First-principles data

- AuZnBi [R-3m]: r2SCAN+rVV10 real permittivity ε′ at 633 nm -14, ε2 at 633 nm 18
- NiAl3 [P4_2/n]: DFT-r2SCAN real permittivity ε′ at 633 nm -13, ε2 at 633 nm 26
- BaGe3 [P6_3/mmc]: DFT-r2SCAN real permittivity ε′ at 633 nm 5.5, ε2 at 633 nm 8.1
- Ca3Te2 [R-3m]: r2SCAN+rVV10 real permittivity ε′ at 633 nm 5.3, ε2 at 633 nm 3.5